First-principles data

NbTaZnO6 in P-31c by DFT-r2SCAN -> average volume per atom 11.6 Å³/atom
TiCrRuGa in F-43m by DFT-r2SCAN -> Bader volume averaged over Ti sites 9.8 Å³, Bader volume averaged over Cr sites 12.5 Å³, Bader volume averaged over Ru sites 20.1 Å³, Bader volume averaged over Ga sites 14.1 Å³
Ir9RhNb2 in P4/mmm by DFT-r2SCAN -> ε2 at 3 eV excluding the intraband (Drude) term 28, ε2 at 5 eV excluding the intraband (Drude) term 10
AgMg3Ba in P2_1/m by DFT-r2SCAN -> reflectance at 450 nm 68 %, reflectance at 550 nm 69 %, reflectance at 633 nm 69 %, reflectance at 650 nm 70 %
LiPtS2O8 in C2/m by DFT-r2SCAN -> nearest-neighbour S–O distance 1.43 Å, nearest-neighbour Li–O distance 1.99 Å, nearest-neighbour Pt–O distance 2.05 Å
Pt3ScGe2 in C2/m by DFT-r2SCAN -> E_f -0.77 eV/atom
Al3Sr in P6_3/mmc by DFT-r2SCAN -> resistivity × MFP, worst axis 21.9 ×10⁻¹⁶ Ω m²
MnP2S6 in R3 by r2SCAN+rVV10 shifted to the HSE06 gap -> RI (long-wavelength limit) 3.18, optical dielectric constant 10.1, refractive index at a wavelength of 589 nm 3.26, static electronic birefringence 0.531, 589 nm birefringence 0.674, direct absorption onset at α = 1 μm⁻¹ 1.26 eV
Pu2SeF4 in R-3m by DFT-r2SCAN -> magnetisation μ0M 1.05 T
MoAl4 in Cm by DFT-r2SCAN -> Mo 4d projected DOS at the Fermi level (states/eV per Mo atom) 1.03, Al 3p projected DOS at the Fermi level (states/eV per Al atom) 0.15
Cu3IrNi12 in P4/mmm by DFT-r2SCAN -> intraband plasma frequency 4.37 eV, square root of the mean-square Fermi velocity 3.16 ×10⁵ m/s, ρ0λ product 10.8 ×10⁻¹⁶ Ω m², minimum plasma frequency 3.83 eV, Drude plasma energy (maximum over directions) 4.61 eV, ρ × λ (best axis) 9.19 ×10⁻¹⁶ Ω m²
Ga9Mg2La3 in Immm by DFT-r2SCAN -> G 43.8 GPa, Young's modulus 108 GPa, Poisson coefficient 0.23, mass density 6.17 g cm⁻³, bulk modulus 66.6 GPa, AU 0.45